GGA-PBEsol predicts that antipolar o-HfO₂ (Pbca) with 3.12% Sr cation substitution compensated by 1.56% vacancies on the O sublattice (clamped to the polar phase's (111) plane at -1% biaxial strain, in its own lowest orientation, one quasi-random Hf31SrO63 cell) (remark: not checked against measurements) has a smallest pseudocubic lattice constant of 4.989 Å, an intermediate pseudo-cubic cell parameter of 5.055 Å and a longest pseudocubic axis of 5.215 Å. GGA-PBEsol predicts that Y-doped tetragonal (P42/nmc) Hf₀.₅Zr₀.₅O₂ with Y on 18.8% of cation sites and compensating vacancies on 4.69% of O sites (stress-free, one quasi-random Hf13Zr13Y6O61 cell) (remark: the tetragonal cell is distorted, and is tetragonal only on average; nearer to cubic than to tetragonal) has a smallest pseudocubic lattice constant of 5.116 Å, an intermediate pseudo-cubic cell parameter of 5.125 Å and a longest pseudocubic axis of 5.125 Å. r²SCAN predicts that antipolar o-Hf₀.₅Zr₀.₅O₂ (Pbca) with 6.25% Ga cation substitution compensated by 1.56% vacancies on the O sublattice (clamped to the polar phase's (111) plane at -1% biaxial strain, in its own lowest orientation, one quasi-random Hf15Zr15Ga2O63 cell) (remark: not checked against measurements) has a smallest pseudocubic lattice constant of 5.001 Å, an intermediate pseudo-cubic cell parameter of 5.057 Å and a longest pseudocubic axis of 5.218 Å. LDA predicts that P21/c ZrO₂ with 6.25% of the cations replaced by Ba, charge-balanced by O vacancies at 3.12% site concentration (clamped to the polar phase's (111) plane at -2% biaxial strain, in its own lowest orientation, one quasi-random Zr30Ba2O62 cell) (remark: not checked against measurements) has a smallest pseudocubic lattice constant of 5.080 Å, an intermediate pseudo-cubic cell parameter of 5.117 Å and a longest pseudocubic axis of 5.266 Å. LDA predicts that vacancy-compensated Ba-doped Pca2₁ ZrO₂, Ba on 3.12% of cation sites and vacancies on 1.56% of O sites (clamped to the polar phase's (111) plane at -2% biaxial strain, in its own lowest orientation, one quasi-random Zr31BaO63 cell) (remark: not checked against measurements) has a smallest pseudocubic lattice constant of 4.981 Å, an intermediate pseudo-cubic cell parameter of 5.016 Å and a longest pseudocubic axis of 5.189 Å. HSE predicts that La,F-codoped monoclinic ZrO₂ (P21/c) with La on 3.12% of cation sites and F on 1.56% of anion sites (stress-free, one quasi-random Zr31LaO63F cell) (remark: not checked against measurements) has a smallest pseudocubic lattice constant of 5.179 Å, an intermediate pseudo-cubic cell parameter of 5.211 Å and a longest pseudocubic axis of 5.346 Å. HSE predicts that C-doped m-ZrO₂ (P21/c), 12.5 cat% C (stress-free, one quasi-random Zr28C4O64 cell) (remark: not checked against measurements) has a smallest pseudocubic lattice constant of 5.150 Å, an intermediate pseudo-cubic cell parameter of 5.221 Å and a longest pseudocubic axis of 5.347 Å. GGA-PBEsol gives P21/c HfO₂ with 3.12% of the cations replaced by Ca, charge-balanced by O vacancies at 1.56% site concentration (clamped to the polar phase's (001) plane at 0% biaxial strain, in its own lowest orientation, one quasi-random Hf31CaO63 cell) (remark: not checked against measurements) a smallest pseudocubic lattice constant of 5.021 Å, an intermediate pseudo-cubic cell parameter of 5.232 Å and a longest pseudocubic axis of 5.274 Å. r2SCAN+rVV10 predicts that antipolar orthorhombic (Pbca) ZrO2 with Ge on 6.25% of the cation sites (clamped to the polar phase's (001) plane at -2% biaxial strain, in its own lowest orientation, one quasi-random Zr30Ge2O64 cell) (remark: not checked against measurements) has a smallest pseudocubic lattice constant of 4.941 Å, an intermediate pseudo-cubic cell parameter of 5.113 Å and a longest pseudocubic axis of 5.190 Å. r2SCAN+rVV10 predicts that t-Hf₀.₅Zr₀.₅O₂ (space group P42/nmc) co-doped with 6.25% La and 3.12% Si on cation sites plus 1.56% compensating V_O per O site (stress-free, one quasi-random Zr15Hf14La2SiO63 cell) (remark: not checked against measurements) has a smallest pseudocubic lattice constant of 5.104 Å, an intermediate pseudo-cubic cell parameter of 5.108 Å and a longest pseudocubic axis of 5.183 Å. GGA-PBEsol gives antipolar orthorhombic (Pbca) HfO2 with Zr on 75% of the cation sites, with the dopants filling adjacent cation planes in turn, normal to the polar phase's a axis (stress-free, Zr24Hf8O64 cell) a smallest pseudocubic lattice constant of 5.014 Å, an intermediate pseudo-cubic cell parameter of 5.065 Å and a longest pseudocubic axis of 5.241 Å. LDA predicts that monoclinic (P21/c) Hf0.5Zr0.5O2 with Y on 6.25% of the cation sites and compensating vacancies on 1.56% of the O sites (clamped to the polar phase's (001) plane at -3% biaxial strain, in its own lowest orientation, one quasi-random Hf15Zr15Y2O63 cell) (remark: not checked against measurements) has a smallest pseudocubic lattice constant of 4.862 Å, an intermediate pseudo-cubic cell parameter of 5.051 Å and a longest pseudocubic axis of 5.382 Å. r2SCAN+rVV10 gives non-polar orthorhombic (Pbcn) HfO2 with Si on 12.5% of the cation sites, with the dopants filling adjacent cation planes in turn, normal to the polar phase's a axis (stress-free, Hf28Si4O64 cell) (remark: not checked against measurements) a smallest pseudocubic lattice constant of 4.821 Å, an intermediate pseudo-cubic cell parameter of 5.151 Å and a longest pseudocubic axis of 5.579 Å. LDA predicts that Ni-doped tetragonal (P42/nmc) HfO₂ with Ni on 6.25% of cation sites and compensating vacancies on 3.12% of O sites (stress-free, one quasi-random Hf30Ni2O62 cell) (remark: not checked against measurements; the tetragonal cell is distorted, and is tetragonal only on average) has a smallest pseudocubic lattice constant of 5.002 Å, an intermediate pseudo-cubic cell parameter of 5.014 Å and a longest pseudocubic axis of 5.070 Å. r²SCAN predicts that Ti-doped antipolar orthorhombic Pbca Hf₀.₅Zr₀.₅O₂ with 6.25% of the cation sites occupied by Ti (clamped to the polar phase's (111) plane at +1% biaxial strain, in its own lowest orientation, one quasi-random Hf15Zr15Ti2O64 cell) (remark: not checked against measurements) has a smallest pseudocubic lattice constant of 5.036 Å, an intermediate pseudo-cubic cell parameter of 5.087 Å and a longest pseudocubic axis of 5.266 Å. LDA predicts that the tetragonal polymorph of ZrO₂ (P42/nmc) (clamped to the polar phase's (111) plane at +3% biaxial strain, in its own lowest orientation) (remark: not checked against measurements) has a smallest pseudocubic lattice constant of 5.087 Å, an intermediate pseudo-cubic cell parameter of 5.088 Å and a longest pseudocubic axis of 5.190 Å.